compound & case & method & remark & net spin moment (charge state -1) [μB] & largest Hirshfeld spin of one atom, on H (charge state -1) [μB] \\
\hline
Al on Si's site with added H near the interface of nitrided SiO2 on 4H-SiC(11-20) & 2.1 Å into the 4H-SiC from interface 1 & HSE06 & one site in one model; the passivant doesn't stay bonded at the defect; its depth differs with its charge & 1 & 0.53 \\